Within r2SCAN+rVV10, NbSbSe4 (Cmc21) is found to have a density ρ of 6.10 g/cm3, an E_hull (compound itself excluded from the hull) of 37 meV atom⁻¹, a cohesive energy of 4.00 eV atom⁻¹ and a DOS at the Fermi level of 0.03 per eV per atom.
La2CoTiS5 (P4mm, no. 99) was studied in r2SCAN+rVV10, where its density ρ equals 4.62 g/cm3, its E_hull (compound itself excluded from the hull) equals 240 meV atom⁻¹, its cohesive energy equals 5.45 eV atom⁻¹ and its DOS at the Fermi level equals 0.38 per eV per atom.
Within r2SCAN+U, NiFeHfO5 (P2_1/c, no. 14) is found to have a density ρ of 7.49 g/cm3 and an E_hull (compound itself excluded from the hull) of 68 meV atom⁻¹.
HfV2C (I4/mmm, no. 139) was studied in r²SCAN, where its density ρ equals 8.88 g/cm3, its E_hull (compound itself excluded from the hull) equals 65 meV atom⁻¹, its cohesive energy equals 6.31 eV atom⁻¹ and its DOS at the Fermi level equals 0.77 per eV per atom.
TiNbCrMnNi (P4mm, no. 99) was studied in r²SCAN, where its density ρ equals 7.38 g/cm3, its E_hull (compound itself excluded from the hull) equals 73 meV atom⁻¹, its cohesive energy equals 4.60 eV atom⁻¹ and its DOS at the Fermi level equals 0.66 per eV per atom.
Within r²SCAN, Ba2ZrO4 (P2_1/c, no. 14) is found to have a density ρ of 6.02 g/cm3 and a cohesive energy of 6.35 eV atom⁻¹.
TiPd2Zn (Fm-3m, no. 225) was studied in GGA-PBEsol, where its density ρ equals 9.37 g/cm3, its E_hull (compound itself excluded from the hull) equals 45 meV atom⁻¹ and its DOS at the Fermi level equals 0.73 per eV per atom.
Mn2InC (R-3m) was studied in r²SCAN, where its density ρ equals 7.63 g/cm3, its cohesive energy equals 4.16 eV atom⁻¹ and its DOS at the Fermi level equals 0.231 per eV per atom.
Within r²SCAN, Dy2MnSi (Pmma) is found to have a density ρ of 7.45 g/cm3 and a DOS at the Fermi level of 0.717 per eV per atom.
Within r2SCAN+U, In2TiF6 (C2/m, no. 12) is found to have a density ρ of 4.32 g/cm3.
LaMnAsTe (Pmmn, no. 59) was studied in r2SCAN+rVV10, where its density ρ equals 5.99 g/cm3, its E_hull (compound itself excluded from the hull) equals 9 meV atom⁻¹ and its cohesive energy equals 4.58 eV atom⁻¹.
Within r²SCAN, FeIr (I4_1/amd, no. 141) is found to have a density ρ of 15.57 g/cm3, an E_hull (compound itself excluded from the hull) of 104 meV atom⁻¹, a cohesive energy of 5.99 eV atom⁻¹ and a DOS at the Fermi level of 0.69 per eV per atom.
HfFeSi3 (Amm2, no. 38) was studied in r²SCAN, where its density ρ equals 7.24 g/cm3, its cohesive energy equals 5.36 eV atom⁻¹ and its DOS at the Fermi level equals 0.283 per eV per atom.
SrNb2 (I4/mmm, no. 139) was studied in r²SCAN, where its density ρ equals 5.06 g/cm3, its E_hull (compound itself excluded from the hull) equals 331 meV atom⁻¹ and its cohesive energy equals 4.56 eV atom⁻¹.
La4MgTi3O12 (P-1, no. 2) was studied in r2SCAN+U, where its density ρ equals 6.11 g/cm3 and its E_hull (compound itself excluded from the hull) equals 2 meV atom⁻¹.
Cr2Se3S (Pm, no. 6) was studied in r2SCAN+rVV10, where its density ρ equals 5.27 g/cm3, its E_hull (compound itself excluded from the hull) equals 76 meV atom⁻¹, its cohesive energy equals 3.78 eV atom⁻¹ and its DOS at the Fermi level equals 0.50 per eV per atom.
AgScMoO5 (Pnma, no. 62) was studied in r²SCAN, where its density ρ equals 4.58 g/cm3, its E_hull (compound itself excluded from the hull) equals 73 meV atom⁻¹ and its cohesive energy equals 5.60 eV atom⁻¹.
Within r²SCAN, cubic rhodium silicide (P2_13, no. 198) is found to have a density ρ of 8.48 g/cm3, an E_hull (compound itself excluded from the hull) of 39 meV atom⁻¹, a cohesive energy of 5.86 eV atom⁻¹ and a DOS at the Fermi level of 0.12 per eV per atom. When it is measured, the density is 8.5 g/cm³ (B20, X-ray density).
Within r2SCAN+U, NaMg5Ni2O8 (R-3m, no. 166) is found to have a density ρ of 4.28 g/cm3, an E_hull (compound itself excluded from the hull) of 30 meV atom⁻¹ and a DOS at the Fermi level of 0.23 per eV per atom.
C14 FeBe2 (P6_3/mmc, no. 194) was studied in r²SCAN, where its density ρ equals 4.74 g/cm3, its E_hull (compound itself excluded from the hull) equals -88 meV atom⁻¹, its cohesive energy equals 4.32 eV atom⁻¹ and its DOS at the Fermi level equals 0.27 per eV per atom. Experiment gives it a density of 4.632 g/cm³ (X-ray density).
Within r2SCAN+rVV10, ScHg2Sn (P4/mmm, no. 123) is found to have a density ρ of 10.81 g/cm3, a cohesive energy of 2.65 eV atom⁻¹ and a DOS at the Fermi level of 0.35 per eV per atom.
Within r2SCAN+rVV10, La2SnO5 (P-3m1, no. 164) is found to have a density ρ of 6.55 g/cm3, an E_hull (compound itself excluded from the hull) of 130 meV atom⁻¹ and a cohesive energy of 6.29 eV atom⁻¹.
Y2ZnNiSe5 (P6_3/mmc, no. 194) was studied in r2SCAN+rVV10, where its density ρ equals 5.57 g/cm3, its E_hull (compound itself excluded from the hull) equals 352 meV atom⁻¹, its cohesive energy equals 4.33 eV atom⁻¹ and its DOS at the Fermi level equals 0.62 per eV per atom.
BaAuInO4 (P4/nmm) was studied in r²SCAN, where its density ρ equals 7.05 g/cm3, its E_hull (compound itself excluded from the hull) equals 290 meV atom⁻¹ and its cohesive energy equals 4.15 eV atom⁻¹.